Relaxed structures from a DFT study of interstitial Ni at the As core of the perfect 60° dislocation in GaAs (F-43m)

They can include metastable forms and reference structures, such as a clean host or a free molecule. Learned potentials proposed many of the starting structures, and made any amorphous part.

The defect in the dipole's cell (As288Ga288Ni, charge +1), relaxed in r2SCAN:
577
Lattice="18.9511 -19.7375 -0.8986 22.6495 19.7375 0.508 0 0 16.0337" pbc="T T T"
As 24.824 -0.43 -0.226
As 23.017 -3.706 0.012
Ga 18.34 -2.88 -0.004
Ga 25.323 -2.867 0.016
Ga 23.184 -6.171 0.14
As 16.101 -3.754 0.085
As 20.638 -16.86 0.209
Ga 23.018 -16.026 0.202
As 23.184 -13.559 0.234
Ga 25.546 -12.764 0.244
As 25.609 -10.272 0.229
Ga 20.931 -9.452 0.221
As 20.876 -6.99 0.162
As 27.956 -6.904 0.21
Ga 16.272 -6.195 0.222
As 30.337 -3.429 0.191
Ga 16.12 -16.035 0.268
As 16.276 -13.58 0.328
Ga 18.58 -12.74 0.266
As 18.626 -10.284 0.267
Ga 27.951 -9.42 0.276
Ga 30.301 -5.984 0.274
Ga 14.072 -9.479 0.386
As 14.014 -7.056 0.389
Ga 11.638 -3.014 0.417
As 11.113 -0.637 0.385
As 11.788 -10.288 0.513
Ga 32.875 -2.736 0.496
Ga 9.476 -6.371 0.621
As 7.163 -7.05 0.726
As 9.467 -3.99 0.747
As 40.421 -0.434 0.665
As 33.5 -0.315 0.741
Ga 35.909 0.446 0.695
As 36.459 2.869 0.839
Ga 5.163 -2.864 0.876
Ga 1.19 0.442 1.048
Ga 32.14 3.971 1.01
Ga 34.447 7.044 0.962
As 5.686 -0.449 1.072
Ga 8.098 0.313 1.066
As 8.793 2.713 1.144
As 29.904 3.112 1.147
As 32.133 6.359 1.063
As 11.347 6.03 1.208
Ga 27.566 7.076 1.243
Ga 29.817 10.28 1.165
Ga 11.343 3.343 1.259
Ga 13.674 6.949 1.317
As 13.67 9.466 1.274
As 27.525 9.496 1.26
Ga 16.013 10.284 1.349
Ga 25.331 13.587 1.341
Ga 25.452 3.744 1.418
As 18.417 6.155 1.414
As 25.317 6.189 1.357
Ga 20.72 6.986 1.408
As 20.674 9.447 1.379
Ga 22.977 10.282 1.353
As 23.028 12.739 1.382
As 16.069 12.77 1.355
Ga 18.428 13.562 1.398
As 25.498 16.038 1.421
As 16.292 2.834 1.484
As 23.216 2.862 1.511
Ga 18.584 3.69 1.509
As 18.621 16.026 1.46
Ga 20.994 16.866 1.466
As 14.46 -0.552 1.558
Ga 16.69 0.385 1.674
Ga 23.624 0.423 1.737
As 21.367 -0.439 1.754
As 28.274 -0.355 1.776
As 19.521 -3.715 2.023
Ga 21.799 -2.88 1.986
As 26.603 -3.65 2.066
Ga 14.939 -2.934 2.076
Ga 28.95 -2.768 2.124
Ga 30.269 0.904 2.067
Ga 19.532 -16.022 2.221
Ga 22.039 -12.733 2.24
As 22.095 -10.267 2.228
Ga 24.425 -9.453 2.223
As 17.424 -7.012 2.227
As 24.391 -6.975 2.161
Ga 19.703 -6.17 2.158
Ga 26.716 -6.129 2.189
As 17.196 -16.883 2.259
As 19.709 -13.564 2.263
Ga 15.182 -12.728 2.346
As 29.121 -10.325 2.285
Ga 17.487 -9.459 2.276
As 31.476 -6.885 2.308
As 15.202 -10.293 2.375
Ga 12.872 -6.263 2.41
As 12.748 -3.85 2.398
Ga 10.643 -9.522 2.54
Ga 33.854 -6.121 2.455
As 34.013 -3.635 2.507
As 10.616 -7.124 2.599
Ga 36.449 -2.861 2.57
As 36.966 -0.43 2.688
Ga 39.346 0.421 2.678
Ga 6.075 -6.209 2.754
Ga 8.459 -3.098 2.794
Ga 32.57 0.731 2.789
As 6.156 -3.779 2.856
Ga 35.462 3.791 2.862
As 35.541 6.212 2.945
As 2.261 -0.416 3.047
As 33.172 3.086 2.983
As 9.04 -0.731 3.092
Ga 4.637 0.434 3.078
As 5.187 2.86 3.107
Ga 7.633 3.607 3.136
As 7.75 6.1 3.15
Ga 30.999 7.117 3.091
As 30.967 9.517 3.148
Ga 28.765 3.906 3.169
As 28.721 6.312 3.23
Ga 10.125 6.873 3.216
As 12.663 2.711 3.304
Ga 12.489 10.32 3.257
Ga 26.396 10.306 3.28
As 26.426 12.741 3.329
Ga 13.142 0.236 3.424
As 26.601 2.915 3.429
Ga 14.995 3.646 3.417
As 14.883 6.13 3.353
As 21.888 6.161 3.418
Ga 17.212 6.969 3.401
Ga 24.166 7.008 3.365
As 17.183 9.447 3.363
As 24.115 9.457 3.35
Ga 19.511 10.266 3.382
As 19.573 12.732 3.4
Ga 21.901 13.565 3.395
Ga 24.429 16.889 3.441
As 19.781 2.858 3.536
Ga 22.052 3.706 3.504
As 22.095 16.024 3.461
As 17.904 -0.445 3.727
Ga 20.166 0.411 3.719
Ga 27.046 0.499 3.729
As 24.824 -0.43 3.784
As 23.017 -3.707 4.021
Ga 18.34 -2.879 4.006
Ga 25.323 -2.867 4.025
Ga 23.184 -6.171 4.149
As 16.102 -3.756 4.097
As 20.636 -16.86 4.219
Ga 23.014 -16.026 4.214
As 23.19 -13.559 4.242
As 25.611 -10.276 4.236
Ga 20.931 -9.451 4.23
As 20.876 -6.99 4.171
As 27.96 -6.922 4.213
Ga 16.272 -6.196 4.232
As 30.337 -3.435 4.199
Ga 16.118 -16.034 4.275
As 16.276 -13.58 4.336
Ga 25.557 -12.768 4.256
Ga 18.58 -12.74 4.273
As 18.626 -10.284 4.275
Ga 27.959 -9.445 4.274
Ga 30.3 -5.992 4.281
Ga 14.072 -9.479 4.394
As 14.013 -7.056 4.397
Ga 11.644 -3.016 4.422
As 11.132 -0.642 4.387
As 11.788 -10.289 4.521
Ga 32.874 -2.739 4.504
Ga 9.477 -6.371 4.63
As 7.164 -7.05 4.735
As 40.42 -0.436 4.673
As 33.499 -0.317 4.749
Ga 35.908 0.445 4.703
As 9.471 -3.989 4.755
As 36.457 2.868 4.847
Ga 5.168 -2.858 4.885
Ga 32.141 3.971 5.018
Ga 34.447 7.044 4.97
As 5.704 -0.442 5.08
Ga 8.129 0.328 5.075
Ga 1.189 0.441 5.057
As 8.813 2.74 5.143
As 32.133 6.359 5.072
As 29.905 3.11 5.155
As 11.314 6 5.248
Ga 29.817 10.281 5.174
Ga 11.348 3.451 5.271
Ga 13.652 6.924 5.334
Ga 27.566 7.076 5.252
As 13.657 9.445 5.284
As 27.525 9.496 5.268
Ga 25.332 13.588 5.349
Ga 25.452 3.744 5.428
As 18.407 6.153 5.421
As 25.318 6.189 5.366
Ga 20.713 6.983 5.416
As 20.671 9.445 5.387
Ga 16.002 10.271 5.358
Ga 22.975 10.281 5.361
As 23.028 12.738 5.39
As 16.063 12.76 5.364
Ga 18.423 13.557 5.406
As 25.502 16.04 5.429
As 16.248 2.838 5.475
As 23.217 2.861 5.523
Ga 18.555 3.688 5.505
As 18.619 16.022 5.468
Ga 20.992 16.864 5.475
As 14.443 -0.539 5.552
Ga 16.674 0.39 5.678
Ga 23.624 0.422 5.746
As 21.367 -0.439 5.764
As 28.275 -0.358 5.784
As 19.52 -3.714 6.033
Ga 21.798 -2.88 5.995
As 26.605 -3.658 6.072
Ga 14.931 -2.924 6.077
Ga 28.95 -2.771 6.131
Ga 30.269 0.903 6.076
Ga 19.526 -16.022 6.227
Ga 22.04 -12.733 6.246
As 22.096 -10.267 6.236
Ga 24.428 -9.455 6.231
As 17.423 -7.013 6.237
As 24.392 -6.978 6.168
Ga 19.702 -6.17 6.167
Ga 26.72 -6.139 6.194
As 17.192 -16.883 6.267
As 19.709 -13.564 6.27
As 29.119 -10.319 6.302
Ga 17.487 -9.46 6.285
As 31.476 -6.888 6.317
Ga 15.182 -12.728 6.354
As 15.202 -10.293 6.384
Ga 12.873 -6.263 6.419
As 12.747 -3.85 6.407
Ga 10.643 -9.522 6.548
Ga 33.853 -6.123 6.463
As 34.012 -3.637 6.515
As 10.617 -7.124 6.606
Ga 36.447 -2.863 6.578
As 36.964 -0.431 6.696
Ga 39.344 0.421 6.685
Ga 6.075 -6.208 6.762
Ga 8.46 -3.096 6.8
Ga 32.57 0.731 6.797
As 6.158 -3.778 6.864
Ga 35.462 3.79 6.87
As 33.172 3.086 6.991
As 35.541 6.212 6.954
As 9.044 -0.729 7.103
As 2.265 -0.416 7.054
Ga 4.643 0.435 7.082
As 5.195 2.863 7.112
Ga 7.644 3.618 7.14
Ga 31 7.117 7.099
Ga 28.767 3.905 7.177
As 7.76 6.11 7.167
As 28.721 6.312 7.239
Ga 10.141 6.89 7.239
As 30.968 9.517 7.156
As 12.664 2.706 7.314
Ga 12.488 10.318 7.268
Ga 26.396 10.306 7.288
As 26.427 12.741 7.337
Ga 13.145 0.238 7.436
As 26.605 2.914 7.436
Ga 14.984 3.638 7.438
As 14.874 6.123 7.367
As 21.884 6.16 7.425
Ga 17.204 6.966 7.41
Ga 24.164 7.007 7.373
As 17.179 9.444 7.372
As 24.114 9.456 7.358
Ga 19.508 10.263 7.39
As 19.571 12.73 7.408
Ga 21.899 13.564 7.403
Ga 24.429 16.889 7.448
As 19.763 2.859 7.537
Ga 22.04 3.704 7.507
As 22.095 16.023 7.469
As 17.896 -0.441 7.732
Ga 20.159 0.412 7.725
Ga 27.047 0.497 7.736
As 24.826 -0.432 7.791
As 23.018 -3.708 8.028
Ga 18.336 -2.876 8.013
Ga 25.324 -2.869 8.031
As 16.097 -3.751 8.101
As 20.632 -16.861 8.223
Ga 23.007 -16.025 8.214
As 25.61 -10.276 8.247
Ga 20.931 -9.452 8.238
As 20.877 -6.991 8.178
As 27.959 -6.921 8.224
Ga 16.27 -6.192 8.239
Ga 23.185 -6.173 8.156
As 30.337 -3.435 8.207
Ga 16.119 -16.035 8.284
As 16.276 -13.58 8.344
As 23.187 -13.559 8.25
Ga 25.552 -12.767 8.264
Ga 18.58 -12.741 8.281
As 18.627 -10.285 8.283
Ga 27.958 -9.443 8.29
Ga 30.3 -5.992 8.29
Ga 14.072 -9.479 8.403
As 14.013 -7.056 8.407
Ga 11.644 -3.015 8.431
As 11.134 -0.642 8.399
As 11.788 -10.289 8.53
Ga 32.874 -2.739 8.512
Ga 9.477 -6.372 8.637
As 7.164 -7.051 8.742
As 40.419 -0.436 8.68
Ga 35.908 0.445 8.711
As 9.472 -3.991 8.761
As 33.499 -0.318 8.757
Ga 5.168 -2.859 8.893
As 36.458 2.868 8.856
Ga 32.141 3.971 9.026
Ga 34.447 7.044 8.979
As 5.702 -0.443 9.088
Ga 8.126 0.327 9.083
Ga 1.187 0.441 9.061
As 8.809 2.74 9.149
As 32.134 6.359 9.08
As 29.906 3.112 9.164
Ga 29.817 10.28 9.182
Ga 11.347 3.448 9.278
As 11.312 5.999 9.275
Ga 27.566 7.076 9.26
As 13.657 9.445 9.295
As 27.525 9.495 9.276
Ga 25.452 3.743 9.432
As 18.406 6.153 9.428
As 25.317 6.188 9.372
Ga 13.65 6.923 9.351
Ga 20.713 6.982 9.423
As 20.67 9.444 9.395
Ga 16.002 10.271 9.369
Ga 22.974 10.281 9.369
As 23.028 12.738 9.398
As 16.063 12.76 9.373
Ga 18.423 13.557 9.414
Ga 25.331 13.588 9.357
As 25.502 16.04 9.437
As 16.243 2.839 9.493
As 23.217 2.86 9.523
Ga 18.551 3.687 9.516
As 18.618 16.022 9.476
Ga 20.991 16.863 9.482
As 14.443 -0.54 9.563
Ga 16.673 0.391 9.69
As 21.365 -0.44 9.768
As 28.275 -0.357 9.792
Ga 23.623 0.421 9.751
As 19.52 -3.715 10.038
Ga 21.798 -2.881 10.001
As 26.604 -3.653 10.079
Ga 14.931 -2.926 10.086
Ga 28.95 -2.769 10.138
Ga 30.27 0.904 10.084
Ga 19.531 -16.022 10.238
As 22.095 -10.268 10.244
Ga 24.425 -9.453 10.24
As 17.423 -7.013 10.242
As 24.391 -6.976 10.177
Ga 19.702 -6.171 10.173
Ga 26.717 -6.132 10.2
As 17.195 -16.883 10.276
As 19.708 -13.564 10.279
Ga 22.038 -12.734 10.255
As 29.119 -10.323 10.318
Ga 17.487 -9.46 10.292
As 31.475 -6.885 10.325
Ga 15.183 -12.727 10.362
As 15.202 -10.293 10.393
Ga 12.873 -6.262 10.428
As 12.747 -3.849 10.416
Ga 33.854 -6.121 10.472
As 34.013 -3.635 10.523
Ga 10.643 -9.521 10.556
As 10.616 -7.124 10.615
Ga 36.448 -2.862 10.586
As 36.966 -0.43 10.704
Ga 39.346 0.421 10.693
Ga 6.075 -6.209 10.77
Ga 8.461 -3.101 10.806
Ga 32.57 0.731 10.805
As 6.158 -3.78 10.872
Ga 35.462 3.791 10.879
As 33.172 3.087 11
As 35.542 6.212 10.962
As 9.041 -0.736 11.108
As 2.257 -0.416 11.06
Ga 4.631 0.432 11.084
As 5.174 2.86 11.114
Ga 7.612 3.605 11.134
Ga 30.999 7.117 11.107
Ga 28.765 3.906 11.185
As 7.741 6.098 11.182
As 28.72 6.312 11.247
As 30.967 9.517 11.164
As 12.658 2.705 11.323
Ga 10.113 6.876 11.255
Ga 12.489 10.32 11.278
Ga 26.396 10.305 11.296
As 26.426 12.741 11.345
Ga 13.136 0.233 11.443
As 26.601 2.915 11.443
As 14.879 6.13 11.382
As 21.887 6.16 11.431
Ga 17.21 6.968 11.42
Ga 24.165 7.008 11.38
As 17.182 9.446 11.382
As 24.115 9.457 11.365
Ga 19.511 10.265 11.399
As 19.572 12.731 11.416
Ga 21.9 13.565 11.411
As 19.778 2.858 11.536
Ga 14.987 3.644 11.466
Ga 22.051 3.704 11.51
As 22.094 16.023 11.477
Ga 24.427 16.888 11.455
As 17.901 -0.445 11.738
Ga 20.164 0.41 11.732
Ga 27.046 0.498 11.744
As 24.825 -0.431 11.798
As 23.017 -3.707 12.036
Ga 18.339 -2.879 12.02
Ga 25.323 -2.867 12.039
As 16.101 -3.756 12.106
As 20.638 -16.86 12.235
Ga 23.017 -16.026 12.233
Ga 20.931 -9.452 12.246
As 20.877 -6.991 12.186
As 27.956 -6.908 12.229
Ga 16.272 -6.196 12.246
Ga 23.184 -6.171 12.165
As 30.337 -3.43 12.215
Ga 16.12 -16.035 12.293
As 23.183 -13.559 12.26
Ga 25.544 -12.764 12.279
Ga 18.58 -12.74 12.29
As 18.626 -10.284 12.292
As 25.608 -10.272 12.255
Ga 27.952 -9.424 12.292
Ga 30.3 -5.985 12.297
As 16.276 -13.58 12.353
Ga 14.072 -9.478 12.412
As 14.013 -7.055 12.416
Ga 11.642 -3.014 12.441
As 11.126 -0.64 12.414
As 11.788 -10.288 12.538
Ga 32.875 -2.736 12.52
Ga 9.476 -6.371 12.646
As 40.421 -0.434 12.689
Ga 35.91 0.446 12.72
As 7.163 -7.051 12.751
As 9.47 -3.99 12.771
As 33.5 -0.316 12.765
Ga 5.16 -2.867 12.9
As 36.459 2.869 12.864
Ga 32.14 3.971 13.035
Ga 34.447 7.044 12.987
As 5.678 -0.452 13.094
Ga 8.085 0.302 13.079
Ga 1.189 0.442 13.072
As 8.754 2.704 13.133
As 32.133 6.359 13.089
As 29.904 3.112 13.172
Ga 29.817 10.28 13.19
Ga 11.275 3.327 13.252
As 11.343 6.055 13.308
Ga 27.565 7.076 13.268
As 13.672 9.47 13.305
As 27.524 9.496 13.284
Ga 25.451 3.744 13.442
As 18.415 6.154 13.435
As 25.317 6.189 13.381
Ga 13.674 6.954 13.369
Ga 20.719 6.985 13.43
As 20.673 9.446 13.403
Ga 16.014 10.286 13.377
Ga 22.976 10.282 13.377
As 23.027 12.738 13.406
As 16.07 12.772 13.381
Ga 18.428 13.563 13.423
Ga 25.33 13.586 13.365
As 25.496 16.037 13.445
As 16.284 2.837 13.492
As 23.216 2.861 13.533
Ga 18.58 3.688 13.515
As 18.622 16.027 13.484
Ga 20.994 16.866 13.491
As 14.455 -0.548 13.563
Ga 16.685 0.388 13.698
As 21.367 -0.439 13.777
As 28.274 -0.355 13.801
Ga 23.624 0.422 13.76
As 19.52 -3.715 14.047
Ga 21.798 -2.88 14.01
As 26.604 -3.651 14.089
Ga 14.938 -2.933 14.092
Ga 28.95 -2.768 14.148
Ga 30.269 0.904 14.092
Ga 19.531 -16.022 14.246
Ga 24.425 -9.451 14.249
As 24.39 -6.975 14.185
Ga 19.703 -6.171 14.182
Ga 26.716 -6.13 14.211
As 17.195 -16.882 14.285
As 19.707 -13.564 14.288
Ga 22.036 -12.733 14.265
As 22.094 -10.267 14.253
As 29.116 -10.269 14.323
Ga 17.487 -9.46 14.301
As 17.424 -7.013 14.252
As 31.479 -6.871 14.334
Ga 15.183 -12.728 14.371
As 15.202 -10.293 14.401
Ga 12.872 -6.261 14.437
As 12.748 -3.846 14.426
Ga 33.857 -6.113 14.48
As 34.015 -3.63 14.532
Ga 10.643 -9.521 14.565
As 10.616 -7.123 14.624
Ga 36.45 -2.859 14.595
As 36.967 -0.428 14.713
Ga 39.347 0.422 14.703
Ga 6.074 -6.21 14.779
Ga 8.457 -3.099 14.816
Ga 32.57 0.732 14.814
As 6.155 -3.781 14.88
Ga 35.462 3.791 14.887
As 33.172 3.087 15.008
As 35.541 6.212 14.971
As 9.026 -0.731 15.113
As 2.261 -0.414 15.071
Ga 4.636 0.44 15.1
As 5.203 2.864 15.13
Ga 30.999 7.117 15.116
Ga 7.661 3.618 15.158
Ga 28.765 3.906 15.194
Ni 11.488 4.547 15.216
As 7.758 6.117 15.184
As 30.967 9.518 15.173
As 12.809 2.637 15.328
As 28.72 6.313 15.255
Ga 10.116 6.956 15.255
Ga 12.496 10.339 15.285
Ga 26.396 10.305 15.305
As 14.905 6.127 15.384
As 21.887 6.161 15.441
Ga 17.224 6.974 15.427
Ga 24.165 7.008 15.389
As 17.19 9.452 15.389
As 24.115 9.457 15.375
Ga 19.516 10.269 15.407
As 19.575 12.735 15.425
As 26.426 12.74 15.354
Ga 21.902 13.567 15.42
Ga 13.159 0.158 15.469
As 26.601 2.915 15.453
Ga 15.062 3.641 15.471
Ga 22.05 3.705 15.524
As 22.096 16.025 15.486
Ga 24.429 16.89 15.465
As 19.777 2.859 15.553
As 17.906 -0.446 15.748
Ga 20.167 0.412 15.742
Ga 27.046 0.499 15.753
